Simulation summary

[PBEsol ΔSCF on r2SCAN+rVV10 geometries] OCH3-functionalized α-cristobalite SiO2(101) (4.9 groups/nm²), surface O atom (bonded to C and Si; 1.3 Å below the surface's top heavy atom; one of 4 alike) (remark: its lab check passed, but had no case like this): core-level O 1s binding energy (from the vacuum level, calibrated to one measured line) = 537.18 eV, core-level O 1s binding-energy shift (relative to the substrate's own line) = 0.31 eV
[r2SCAN+rVV10] otherwise H-passivated Si(001)-2×1 surface with rebonded SB steps, reaction Br* + H* → HBr(g) (recombinative desorption) at two neighbouring rebonded atoms at a step's foot (Si-Br and Si-H), slab model with a 4.73 nm² lateral cell (remark: not checked against measurements): reaction energy (to the separated products) = 3.25 eV, reaction energy (to the adsorbed products, before desorption) = 2.92 eV, desorption energy of the gaseous product = 0.33 eV
[DFT (LDA)] rock-salt MgO with 2 Be for Mg in 16 formula units, lowest arrangement found, stress-free, space group Cc, pseudocubic axes a ≤ b ≤ c (remark: the same calculation in r2SCAN+rVV10 missed its lab check): soft-mode frequency along a = 400 cm-1, soft-mode frequency along b = 420 cm-1, soft-mode frequency along c = 362 cm-1, soft-mode share of the ionic permittivity along a = 0.32, soft-mode share of the ionic permittivity along b = 0.29, soft-mode share of the ionic permittivity along c = 0.10
[rev-vdW-DF2] CH2CHCO* + O* -> CHCHCO* + OH* on Ru (0001) (remark: not checked against measurements): reaction energy (each species adsorbed separately) = 0.37 eV
[transition-state theory on HSE06-D3(BJ)//r2SCAN+rVV10] a-Si3N4 with an areal density of 4.3 per nm² for NH2 and 4.3 per nm² for NH, reaction N-H* + HfCp(NMe2)3 → N-Hf(C5H5)(NMe2)2* + HNMe2 (HfCp(NMe2)3 = (cyclopentadienyl)tris(dimethylamido)hafnium) at a full inhibitor layer of CF3COOH (bound by CF3COOH + NH2* → C2O2F3* + NH3; 3.4 per nm²), less one molecule per cell,, 10 Pa gas pressure, 1.16 nm² cell (remark: not checked against measurements; an unconfirmed saddle; its edge-sharing tetrahedra may be unusually reactive; one patch of a glass that a learned potential made; the slab has a lower form; with estimated vibrations): Arrhenius activation energy of the reaction from the adsorbed state (250 °C) = 1.71 eV, log10 of the rate constant of the reaction from the adsorbed state in s⁻¹ (250 °C) = -7.7, log10 of the reverse rate constant in s⁻¹ (250 °C) = 10.9, log10 of the reaction probability per collision (250 °C) = -18.8
[optB86b-vdW] α-In2Se3 homobilayer (both tetrahedrally coordinated sides at the outer surfaces) switching from AbBcA BaCcB to AbBcA CbAaC by interlayer sliding, +1% in-plane biaxial strain, sites labeled bottom to top, uppercase for anions and lowercase for cations (remark: not checked against measurements): lattice constant (fixed at the lone layer's with this strain) = 4.088 Å, change in the electrostatic potential step (vacuum above minus below) = -62.7 mV, switchable 2D polarization (half the magnitude of the change in the vertical dipole per area) = 0.278 pC/m, 2D elastic constant C11 of one layer = 62.8 N/m, 2D elastic constant C12 of one layer = 23.7 N/m
[ωB97X-D3(BJ)] gaseous NbOCl⁻, quartet, anion of: chlorooxoniobium: Nb-O distance = 1.723 Å, Nb-Cl distance = 2.453 Å, Cl-Nb-O angle = 132 degrees
[DFT-HSE06] fluorite calcium fluoride, interstitial H, in the most stable geometry along its diffusion pathway (remark: a rival form or path lies close; not checked against measurements): isotropic principal value of the elastic dipole (positive if it expands the crystal) (charge -1, Fermi level at the valence band top) = 4.5 eV